Hf2 S6 Zr1 in Cm, #8
functional: HSE06 hybrid DFT
remark: doubtful: it includes the strain energy of another functional's geometry
energy of mixing ΔE_mix (reference states: ZrS₂ and HfS₂, both in space group C2/m): 0.991 meV/atom